Calculated properties

formula	symmetry	system	functional	remark	result
Ni3CoPt4Mn	Imm2	under biaxial strain of +2% in the (001) plane	DFT-HSE06	-	calculated electronic band gap 0.00 eV
PtTaSi	Pnma	under biaxial strain of +0.75% in the (001) plane	DFT-HSE06	-	calculated electronic band gap 0.00 eV
WPtCu	I4mm	-	PET-OMat-S (machine-learned potential)	-	C11 200.0 GPa; C12 291.0 GPa; C13 220.6 GPa; C33 362.8 GPa; C44 122.0 GPa
SnPtS2Te2	Imm2	+1% uniaxial strain along [010]	DFT-PBEsol	-	density of states N(E) averaged over approximately EF ± 0.4 eV 0.291 states/eV per atom; E_strain 0.288 meV atom⁻¹; uniaxial stress σ (positive in tension) 0.386 GPa
Si7C6Ge	R3m	at 3 GPa	rev-vdW-DF2	doubtful: the average over energy may be far from the value at the Fermi level itself, and can even change the other way	density of states N(E) averaged over approximately EF ± 0.4 eV 0.126 states/eV per atom
C17H15NO4	P1	+2% biaxial strain in the (001) plane, other dimensions held	HSE06+D3(BJ)	-	calculated Eg (direct) 3.453 eV
tetragonal strontium zirconate	-	3 GPa	TASK	doubtful	mh* (harmonic average over directions) 2.763 m_0
C6H6AlIO2	P-1	-	rVV10	-	formation energy -0.48 eV atom⁻¹